Computed values

r2SCAN run on α-quartz GeO2 (P3121), NSP calculation finished: density = 4.25 g/cm³, cohesive energy = 4.89 eV/atom [expt.: GeO2 (hexagonal, P3121): cohesive energy 4.9094 eV per atom (0 K); GeO2 (hexagonal, α-quartz type, P3121): density 4.228 g/cm³]
r2SCAN run on Ca4Ru8B7 (Pm), NSP calculation finished: formation energy = -0.30 eV per atom
r2SCAN+D4 run on IrTeCl (Pmmn) finished: formation energy = -0.46 eV per atom
r2SCAN+U run on MnCr2O2F4 (P42/mnm) finished: net magnetic moment = 0.00 μB per atom